Simulation summary

formula; symmetry; method; VB1–VB2 splitting [eV]
lithium metaborate dihydrate; Pbca; DFT-r2SCAN; 0.00
Nd4Si3S12; R3c; DFT-r2SCAN; 0.01